HSE06 hybrid DFT run on wurtzite beryllium oxide, selenium replacing oxygen finished: nearest-neighbour distance dNN of Se (neighbour: Be), charge +1 = 2.02 Å, selenium displacement from the lattice site in the +1 charge state = 0.03 Å, nearest-neighbour distance dNN of Se (neighbour: Be), charge 0 = 1.97 Å, selenium displacement from the lattice site in the 0 charge state = 0.02 Å, nearest-neighbour distance dNN of Se (neighbour: Be), charge -2 = 2.01 Å, selenium displacement from the lattice site in the -2 charge state = 0.23 Å